Calculated properties

| compound | symmetry | system | method | remark | result |
|---|---|---|---|---|---|
| isolated O⁰–O⁰ atom pair | - | state: lowest found, energy reference: free atoms | scalar-relativistic CCSD(T) | not checked against measurements | pair interaction energy at an interatomic distance of 0.6 Å 80.08 eV; pair interaction energy at an interatomic distance of 0.8 Å 14.60 eV; pair interaction energy at an interatomic distance of 0.9 Å 3.191 eV; pair interaction energy at an interatomic distance of 1 Å -2.212 eV; pair interaction energy at an interatomic distance of 1.1 Å -4.435 eV |
| a-Al2O3/a-SiO2 stack | - | Al atom (bonded to 3 O at 1.73 to 1.87 Å and 1 Al at 2.58 Å; 1.2 Å from the defect's centre; 3.8 Å into the amorphous Al2O3 from the interface) at an O vacancy (charge 0; 4.4 Å into the amorphous Al2O3 from the interface) in a stack | HSE06 ΔSCF | atoms' shifts narrowly missed their lab check; one small model of the interface; includes a wider rearrangement of the stack; atoms move off their sites; the frozen core made Al's shifts 12% off in test molecules | Al 2p binding energy shift with respect to the same atom without the defect -0.34 eV |
| InP:C (F-43m, N_C = 7.3×10²⁰ cm⁻³, 3.7% of In sites) | - | periodic array of neutral dopants, at the undoped r2SCAN+rVV10 lattice, site symmetry 3m, no spin-orbit coupling | TASK on r²SCAN geometries | not checked against measurements; another form is close in energy, and other methods may prefer it | calculated mean energy of the second-lowest majority-spin impurity band in the gap (above the valence band edge) 1.65 eV; calculated bottom of the second-lowest majority-spin impurity band in the gap (above the valence band edge) 1.09 eV; calculated top of the second-lowest majority-spin impurity band in the gap (above the valence band edge) 1.92 eV; filling of the second-lowest majority-spin impurity band in the gap 0.0 %; share on C of the second-lowest majority-spin impurity band in the gap 10 %; fraction of the second-lowest majority-spin in-gap impurity band localized on the neighbors of C 25 % |
| MeCHO adsorbed on bare θ-TaN(0001), ending in Ta | - | molecularly adsorbed at 1.12 per nm² | r²SCAN+rVV10 | the surface is metastable, as it has a lower form | minimum C-Ta distance between adsorbate C and surface Ta 2.27 Å; minimum O-Ta distance between adsorbate O and surface Ta 2.11 Å; minimum H-Ta distance between adsorbate H and surface Ta 2.00 Å; largest change in carbon-oxygen bond length on adsorption 0.253 Å; largest change in carbon-hydrogen bond length on adsorption 0.047 Å; largest-magnitude change in C-C bond length on adsorption (signed) 0.012 Å |
| Zn | P6_3/mmc, No. 194 | γ-line for a rigid shift of 1/3[2-1-10] on the (0001) plane | RPBE on r²SCAN geometries | not checked against measurements | unstable SFE with both in-plane and out-of-plane relaxation 99.6 mJ/m² |
| Si(111) covered with adsorbed chlorine | - | reaction P(SiH3)3(g) + Cl* → P(SiH3)2* + SiH3Cl(g) (exchange with a surface group; the two bonds swap partners) at a surface Si atom, 1.15 nm² supercell | r²SCAN+rVV10 | - | d(P–Si) of the new bond in the product 2.29 Å |
| hydroxylated m-HfO2(-111) with 2.3 terminal and 2.3 bridging OH groups per nm² | - | band of the bend of CH bonded to two C (mixed with the bend of OH bonded to two Hf; the 8th highest in wavenumber of 9 such; one mode per cell) at the reacting site after the step OH* + aniline → NHPh* + H2O, cell area 1.3 nm² | r²SCAN+rVV10 | such values missed their lab check in r2SCAN+rVV10; the product may have lower forms | harmonic wavenumber 864 cm^-1 |
| the aqueous cleavage of the Si-N bond of Si(NH2)F2-N(SiH3)2 (a cluster model of silicon nitride) by acid hydrolysis with H3O⁺ | - | 3 further explicit waters, etchant at 1 mol/L, associative path | ωB97M-V/SMD//B3LYP-D4 | this method missed its lab check; the change with temperature is unreliable; ωB97M-V's Si-N barriers are far below those from measured etch rates | ΔG‡ at 80 °C (maximum rise in G from the reactants or any prior minimum) 46.7 kJ mol⁻¹; common logarithm of the transition-state theory (TST) rate per bond per second in 1 molar etchant at 80 °C 6.0; ΔG‡ at 160 °C (maximum rise in G from the reactants or any prior minimum) 62.2 kJ mol⁻¹; common logarithm of the transition-state theory (TST) rate per bond per second in 1 molar etchant at 160 °C 5.5 |
| V3B2 | P4/mbm, No. 127 | after r2SCAN structural relaxation | GGA-PBEsol | - | areal ballistic conductance for transport normal to the (001) plane 0.713 ×10¹⁵ S/m²; areal ballistic conductance for transport normal to the (100) plane 0.517 ×10¹⁵ S/m²; areal ballistic conductance for transport normal to the (110) plane 0.502 ×10¹⁵ S/m²; areal ballistic conductance for transport normal to the (101) plane 0.653 ×10¹⁵ S/m²; areal ballistic conductance for transport normal to the (111) plane 0.616 ×10¹⁵ S/m² |
| α-Al2O3 | R-3c, No. 167 | substitutional Cr impurity at the Al site, total spin moment of 4 μB in the -1 charge state and 5 μB in the -2 charge state | DD-r²SCAN + one-dimensional multiphonon theory with HSE06 coupling | other routes probably dominate; such values missed their lab check badly, and real capture can be far faster | direct multiphonon electron capture cross-section at 300 K, charge state -1 5.4e-20 cm² |
| Sc-doped wurtzite GaN with Sc on 12.5% of cation sites | - | unstressed single-domain crystal, disorder represented by a single Ga42Sc6N48 quasirandom cell | GGA-PBEsol | not checked against measurements | elastic stiffness coefficient c11 (Voigt notation) 310 GPa; elastic stiffness coefficient c12 (Voigt notation) 131 GPa; elastic stiffness coefficient c13 (Voigt notation) 107 GPa; elastic stiffness coefficient c33 (Voigt notation) 314 GPa; elastic stiffness coefficient c44 (Voigt notation) 82 GPa |
| Si0.5Ge0.5(100)-(2×1), with one Cl on each dimer atom, after adsorbing 6.5 O per nm² | - | reaction O(g) → O(surface), 1.23 nm² cell | RPBE//r²SCAN+rVV10 | r2SCAN+rVV10 missed its lab check on metals; a rebuilt layer, which a real surface needn't reach; one random arrangement of the alloy | integral reaction energy at this coverage, averaged from zero coverage -6.11 eV |
| gas-phase dissociation Si(tBu)Cl3 → Si(tBu)Cl2 + Cl | - | - | B2GP-PLYP-D3(BJ)//ωB97X-D3(BJ) | not checked against measurements | bond dissociation energy (BDE) at 0 K 4.74 eV |
| low-density amorphous InGaZnO4 (4.75 g/cm³) | - | O atom (bonded to 1 In, 1 Ga and 2 Zn; 2.73 Å from the defect) at an O vacancy holding one H (charge +1; as H on metal; the missing O was bonded to 1 In, 2 Ga and 1 Zn; nearest metals Ga at 1.9 Å, Ga at 2.2 Å, In at 2.3 Å, Zn at 2.5 Å and Ga at 3.0 Å) | r²SCAN | such values missed their lab check; a learned potential made the glass | ¹⁷O C_Q -2.04 MHz; quadrupolar asymmetry 0.56 |
| bare tungsten(110) | - | reaction HfCp2Me2 → Hf(C5H5)2Me* + Me* (HfCp2Me2 = bis(cyclopentadienyl)dimethylhafnium), in-plane cell area 1.13 nm², pressure of the gas 10 Pa | transition-state theory on r²SCAN+rVV10 | this method missed its lab check on sticking probabilities; the adsorbed molecule has a nearly broken bond | Arrhenius activation energy referenced to the adsorbed state at 250 °C 1.98 eV; log10 of the frequency factor for reaction of the adsorbed molecule in s⁻¹ at 250 °C 13.4; common logarithm of the forward reaction rate coefficient (per second, from the adsorbed state) at 250 °C -5.6; log10(r_fwd / s⁻¹) per site at 250 °C, reverse reaction neglected -5.6 |
| single gas-phase pair of neutral Cr and Zr atoms | - | state: lowest found, energy reference: free atoms | scalar-relativistic Hartree-Fock | not checked against measurements | pair interaction energy at an interatomic distance of 0.6 Å 909.0 eV; pair interaction energy at an interatomic distance of 0.7 Å 533.0 eV; pair interaction energy at an interatomic distance of 0.8 Å 306.2 eV; pair interaction energy at an interatomic distance of 0.9 Å 180.3 eV; pair interaction energy at an interatomic distance of 1 Å 109.5 eV; pair interaction energy at an interatomic distance of 1.1 Å 68.76 eV |